Calculated properties

With r²SCAN and HSE06, we obtain for Zr$_2$PdAgF$_{11}$ (C2/m, No. 12) (remark: has imaginary modes) a highest polar longitudinal optical phonon frequency of 671 cm^-1.
With DFT (r2SCAN), we obtain for Cd$_2$Na$_4$Si$_3$O$_{10}$ (C2/c, No. 15) a highest polar longitudinal optical phonon frequency of 1071 cm^-1.
With DFT (r2SCAN), we obtain for Ga2P3O9F3 (P63/m) a highest polar longitudinal optical phonon frequency of 1322 cm^-1.
With r²SCAN and r²SCAN+rVV10, we obtain for La$_2$TeS$_2$ (P$\bar{3}$m1, No. 164) a highest polar longitudinal optical phonon frequency of 300 cm^-1.
With DFT (r2SCAN), we obtain for CaPO3 (P21/c) a highest polar longitudinal optical phonon frequency of 1172 cm^-1.
With DFT (r2SCAN), we obtain for GaScMgS$_4$ (Pnma, No. 62) a highest polar longitudinal optical phonon frequency of 433 cm^-1.
Calculations on Zn$_3$CaO$_4$ (Cm, No. 8) with DFT (r2SCAN) yield a highest polar longitudinal optical phonon frequency of 591 cm^-1.
With r²SCAN and r²SCAN+rVV10, we obtain for C$_{10}$H$_{16}$Li$_4$N$_2$O$_{10}$ (P$\bar{1}$, No. 2) a highest polar longitudinal optical phonon frequency of 3721 cm^-1.
Calculations on Ba4Nb2WO12 (R3m) with DFT (r2SCAN) yield a highest polar longitudinal optical phonon frequency of 877 cm^-1.
Calculations on HfZrO4 (I41md) with DFT (r2SCAN) yield a highest polar longitudinal optical phonon frequency of 738 cm^-1.
Calculations on Mg$_4$CaS$_5$ (C2/m, No. 12) with DFT (r2SCAN) yield a highest polar longitudinal optical phonon frequency of 400 cm^-1.
Calculations on TaGaMnO$_6$ (P4$_2$nm, No. 102) with r²SCAN+U and HSE06 yield a highest polar longitudinal optical phonon frequency of 830 cm^-1.
Calculations on Ca3MgMnO6 (R-3c) with r²SCAN+U and HSE06 yield a highest polar longitudinal optical phonon frequency of 705 cm^-1.
Calculations on HgHo$_2$O$_4$ (C2/m, No. 12) with DFT (r2SCAN) yield a highest polar longitudinal optical phonon frequency of 723 cm^-1.
Calculations on SrAg$_2$C$_2$O$_6$ (P$\bar{3}$, No. 147) with r²SCAN and r²SCAN+rVV10 yield a highest polar longitudinal optical phonon frequency of 1502 cm^-1.
With DFT (r2SCAN), we obtain for SrZrSi2O7 (C2) a highest polar longitudinal optical phonon frequency of 1087 cm^-1.